Simulation summary

Crystal; System; Theory; Remark; Result
Cl-passivated Si(001)-(2×1); "reaction SiH4(g) + Cl* → H* + SiH3Cl(g) (exchange with a surface group; the two bonds swap partners) at a surface Si atom, surface supercell of 2.36 nm²"; RPBE//r2SCAN+rVV10; not checked against measurements; "adsorption energy before reaction (negative if bound) 0.08 eV; reaction energy (from the separated reactants to the separated products) -0.19 eV; reaction energy (from the separated reactants to the adsorbed products, before desorption) 0.84 eV"
α-cristobalite SiO2(101) with 4.9 single silanols per nm²; "etch step (*NH)2(*O)SiF + HCl(g) → (*NH)2SiClF + *OH (HCl breaking the Si-O back bond; NH in place of two of the site's O neighbours), 1.63 nm² cell"; HSE06-D3(BJ)//r2SCAN+rVV10; not checked against measurements; "adsorption energy before reaction (negative if bound) -0.50 eV; reaction energy (from the separated reactants to the product) 0.42 eV; reaction energy (from the separated reactants to the product, at the best site found) 0.34 eV"